an N dangling bond (backed by three Ga) near the interface of HfO2 on GaN(0001), 1.2 Å into the GaN from interface 2, the N face, (000-1), of GaN against HfO2, total charge 0, reaction: N• + H2 → N-H + H; LC-ωPBE (remark: one path at one site in one model; not checked against measurements); E(separated products) − E(separated reactants): -0.23 eV
near-interface dangling-bond defect on a Si atom bonded to three C atoms, in SiO$_2$ on the polar (0001)/(000-1) surfaces of 4H-SiC, 0.8 Å into the 4H-SiC from interface 1, the Si face, (0001), of 4H-SiC against SiO2, total charge 0, reaction: Si• + HCl → Si-Cl + H; HISS (remark: one path at one site in one model; an end point may not be fully relaxed; not checked against measurements); E(separated products) − E(separated reactants): 1.56 eV
Si_3≡Si• defect near the interface of SiO$_2$ on Si-strained Si$_{0.75}$Ge$_{0.25}$(001), 0.8 Å into the Si0.75Ge0.25 from interface 2, total charge 0, reaction: Si• + H2 → Si-H + H; LC-ωPBE (remark: one path at one site in one model; an end point may not be fully relaxed; the same calculation in HSE06 missed its lab check); E(separated products) − E(separated reactants): 1.03 eV
threefold-coordinated Ga with a dangling bond, bonded to two As and one O, near the interface of Al$_2$O$_3$ on the cation-terminated In$_{0.5}$Ga$_{0.5}$As(001) surface, 0.5 Å into the In0.5Ga0.5As from interface 2, the lower cation-terminated (001) face of In0.5Ga0.5As against Al2O3, total charge 0, reaction: Ga• + H2 → Ga-H + H; r2SCAN meta-GGA (remark: one path at one site in one model; not checked against measurements); E(separated products) − E(separated reactants): 1.65 eV
threefold As with two Ga and one As neighbour, carrying a dangling bond, near the interface of Al$_2$O$_3$ on As-terminated GaAs(001), 1.2 Å into the GaAs from interface 1, the upper As-terminated (001) face of GaAs against Al2O3, total charge 0, reaction: As• + H2 → As-H + H; LC-ωPBE (remark: one path at one site in one model; the dangling bond's spin starts on another atom; not checked against measurements); E(separated products) − E(separated reactants): 1.45 eV
Si DB (back bonds: 2 Ge, 1 O) near the HfO$_2$/SiO$_2$/Si$_{0.75}$Ge$_{0.25}$(001) interface (Si$_{0.75}$Ge$_{0.25}$ pseudomorphic to Si), 0.4 Å into the Si0.75Ge0.25 from interface 4, the lower (001) face of Si0.75Ge0.25 against SiO2, total charge 0, reaction: Si• + HCl → Si-Cl + H; HISS (remark: one path at one site in one model; not checked against measurements); E(separated products) − E(separated reactants): 0.08 eV
threefold-coordinated Ga atom with one dangling bond and three N neighbours, near the interface between Si$_3$N$_4$ and the polar faces of GaN, 0.6 Å into the GaN from interface 1, the Ga face, (0001), of GaN against Si3N4, total charge 0, reaction: Ga-H + HF → Ga-F + H2; HSE06 hybrid DFT (remark: one path at one site in one model; not checked against measurements); E(separated products) − E(separated reactants): -0.86 eV
a Si dangling bond (backed by three O) near the interface of SiO2 on Si(001) (model 3), 3.6 Å into the amorphous SiO2 from interface 2, total charge 0, reaction: Si• + HF → Si-F + H; HSE06 hybrid DFT (remark: one path at one site in one model; not checked against measurements); E(separated products) − E(separated reactants): -0.99 eV
Si3≡Si• dangling bond near the HfSiO$_4$/Si(001) interface, 0.6 Å into the Si from interface 1, the upper (001) face of Si against HfSiO4, total charge 0, reaction: Si• + H2 → Si-H + H; HISS (remark: one path at one site in one model; the same calculation in HSE06 missed its lab check); E(separated products) − E(separated reactants): 1.04 eV
Ga dangling bond (two Sb and one O neighbours) near the interface of Al$_2$O$_3$ on Ga-terminated GaSb(001), 0.2 Å into the GaSb from interface 1, the upper cation-terminated (001) face of GaSb against Al2O3, total charge 0, reaction: Ga• + H2 → Ga-H + H; r2SCAN+rVV10 (remark: one path at one site in one model; not checked against measurements); E(separated products) − E(separated reactants): 1.70 eV
a Ge dangling bond (backed by two Ge and one O) near the interface of Al2O3 on Ge(001), 0.9 Å into the Ge from interface 1, the upper (001) face of Ge against Al2O3, total charge 0, reaction: Ge• + HF → Ge-F + H; RPBE (remark: one path at one site in one model; a carrier stays in the bands, so the reacting atoms have another charge; not checked against measurements); E(separated products) − E(separated reactants): 1.46 eV